Calculated properties

crystal	space group	method	shear modulus [GPa]	Young's modulus [GPa]
InSn2Cl5	I4/mcm	r2SCAN+rVV10	11	27
AlAs7	P213	r2SCAN+rVV10	9	23
trigonal yttrium carbide (Y₃C₂)	P-3m1, no. 164	DFT (r2SCAN)	29	74
tetragonal niobium cobalt indium antimonide (Nb₂Co₂InSb)	P-4m2, no. 115	r2SCAN+rVV10	84	217
patronite vanadium tetrasulfide	C2/c, no. 15	DFT (r2SCAN)	7	18
GaAlO3	Pna21	DFT (r2SCAN)	91	240
rhombohedral chromium oxide (Cr₅O₁₂)	R-3, no. 148	r2SCAN+U	28	63
orthorhombic beryllium cobalt oxide (BeCo₂O₄)	Pnma, no. 62	r2SCAN+U+rVV10	156	390